First-principles data

MgO, Va_{Mg}, charge +1, spin 3/2, about C2v symmetry, nucleus: Mg with 6 O at 2.01 to 2.23 Å, 2.23 Å from the atom with the most spin, mean of 3 alike / DFT-HSE06 (remark: HSE06, which gave the structure, may spread the hole too far) / ²⁵Mg quadrupolar coupling constant C_Q 5.82 MHz / quadrupole asymmetry parameter 0.13 / net spin within the atom's Voronoi cell 0.007 electrons / integrated s spin density inside the atomic PAW sphere -0.002 electrons / net p-electron spin within the atom's projector augmented-wave sphere 0.001 electrons / d-orbital spin population in the atom's PAW sphere 0.002 electrons